Calculated properties

Task: estimate the r2SCAN+rVV10 result for Hf substituting for Sc (site 1 of 3) in Sc3MnS6 (space group R3) (1 in 9).
Answer: near-E$_{F}$ spin polarization 98.39 %, net spin magnetisation per cell 13 μB and highest spin moment of any atom 4.301 μB

Task: estimate the DFT-PBEsol result for a Ti$_\text{Yb}$ center in YbHg (space group No. 221) (substituted fraction x = 1/16).
Answer: near-E$_{F}$ spin polarization 0.94 %

Q: What does DFT-r2SCAN give for a (001) slab of CoNi$_{2}$ (thickness t ≈ 10 Å) (remark: doubtful)?
A: The near-E$_{F}$ spin polarization is -74.62 %.

Task: estimate the DFT-r2SCAN result for PtPd$_{3}$Ni$_{4}$ (space group No. 12) (remark: doubtful: the average over energy may be far from the value at the Fermi level itself, and can even change the other way).
Answer: near-E$_{F}$ spin polarization -69.14 %

Task: estimate the DFT-r2SCAN result for neutral vanadium on the Hf site in HfV$_{2}$Ga$_{4}$ (space group No. 139) (simulation box of 28 atoms).
Answer: near-E$_{F}$ spin polarization 7.86 %

Task: estimate the r2SCAN+rVV10 result for a P$_\text{Sb}$ center (next to 3 Ni, 1 Rh and 6 Ti) in Ti$_{2}$RhNiSb$_{2}$ (space group No. 160) (substituted fraction x = 1/8).
Answer: near-E$_{F}$ spin polarization 27.80 %, net spin magnetisation per cell 3.046 μB and highest spin moment of any atom 1.232 μB

Q: What does DFT-PBEsol give for an IrCo$_{2}$Pt(11$\bar{2}$0) slab (space group No. 166) (4.0 Å thin film) (remark: doubtful)?
A: The near-E$_{F}$ spin polarization is -39.98 %.

Task: estimate the r2SCAN+rVV10 result for a Ga$_\text{Mn}$ center in BaMn$_{2}$PAs (space group No. 107) (substituted fraction x = 1/10).
Answer: near-E$_{F}$ spin polarization -30.25 %, net spin magnetisation per cell 40.7 μB and highest spin moment of any atom 4.161 μB

Q: What does DFT-HSE06 give for a (110) film of Hf2Au3Cu (about 7 Å thick, with Hg for the outermost Au) (remark: doubtful: the run may have ended in a false, metastable or unconverged electronic or spin state)?
A: The near-E$_{F}$ spin polarization is -17.54 % and the highest spin moment of any atom is 0.481 μB.

Task: estimate the HSE12s result for a (100) slab of HfTi$_{2}$Al$_{2}$ (~7 Å thick, indexed on the ordered crystal's axes, outermost Al replaced by Mg).
Answer: near-E$_{F}$ spin polarization 13.86 % and highest spin moment of any atom 1.383 μB

Task: estimate the DFT-r2SCAN result for a Fe$_{5}$Co$_{3}$Pt$_{2}$(110) slab (space group No. 123) (7.7 Å thin film) (remark: doubtful).
Answer: near-E$_{F}$ spin polarization -48.22 %

Q: What does DFT-r2SCAN give for the (10-10) surface of Co5Ni (space group P-62m) (7.4 Å film) (remark: doubtful)?
A: The near-E$_{F}$ spin polarization is -53.95 %.

Q: What does DFT-r2SCAN give for a Te$_\text{Se}$ center (site 2 of 7) in V$_{2}$Pt$_{2}$SSe$_{7}$ (space group No. 6) (substituted fraction x = 1/14)?
A: The near-E$_{F}$ spin polarization is 50.86 %, the net spin magnetisation per cell is 3.991 μB and the highest spin moment of any atom is 1.295 μB.

Q: What does DFT (LDA) give for an ultrathin sheet of ZrVSnSe$_{6}$ (space group No. 8) (2L) (remark: doubtful)?
A: The near-E$_{F}$ spin polarization is 52.87 %.

Q: What does HISS give for a Ru$_{2}$Co$_{2}$CuAl$_{5}$(101) slab (space group No. 123) (11.6 Å thin film) (remark: doubtful)?
A: The near-E$_{F}$ spin polarization is -7.88 %.

Task: estimate the r2SCAN+rVV10 result for Mn substituting for Ta (site 1 of 2) in 6R-TaS2 (space group R3m) (1 in 8) (remark: doubtful).
Answer: near-E$_{F}$ spin polarization 1.04 % and net spin magnetisation per cell 5.826 μB

Task: estimate the DFT-r2SCAN result for a MnCu$_{2}$In(110) slab (space group No. 225) (6.5 Å thin film).
Answer: near-E$_{F}$ spin polarization -13.94 % and highest spin moment of any atom 4.281 μB

Task: estimate the DFT (LDA) result for the (110) surface of TaCoAl2 (space group P4/mmm) (6.0 Å film) (remark: doubtful).
Answer: near-E$_{F}$ spin polarization -4.83 %

Q: What does BEEF-vdW give for the (001) surface of Fe3Co2Ni7 (space group C2) (12.1 Å film) (remark: doubtful)?
A: The near-E$_{F}$ spin polarization is -67.08 %.

Task: estimate the HSE12 result for a Co$_{2}$Al$_{3}$(10$\bar{1}$1) slab (space group No. 166) (4.7 Å thin film) (remark: doubtful).
Answer: near-E$_{F}$ spin polarization 95.94 %

Q: What does DFT-HSE06 give for a (110) slab of Ir$_{5}$CoAl$_{4}$ (around 8 angstroms thick, outermost cobalt swapped out for nickel) (remark: doubtful: the cells may be in different spin or electronic states, so their differences needn't come from the stated change)?
A: The near-E$_{F}$ spin polarization is 30.67 %.

Q: What does DFT-r2SCAN give for a neutral Cr-on-Ir antisite (Cr_Ir) (site 1 of 2) in Ir6CrTi (space group P-6m2) (simulation box of 24 atoms)?
A: The near-E$_{F}$ spin polarization is 14.09 % and the highest spin moment of any atom is 2.509 μB.

Task: estimate the r2SCAN+rVV10 result for a Co(0001) slab (space group No. 166) (6.7 Å thin film) (remark: doubtful).
Answer: near-E$_{F}$ spin polarization -55.45 %

Q: What does DFT-r2SCAN give for the (100) surface of YFe2BSi (space group I4mm) (3.7 Å film) (remark: doubtful)?
A: The near-E$_{F}$ spin polarization is -7.44 %.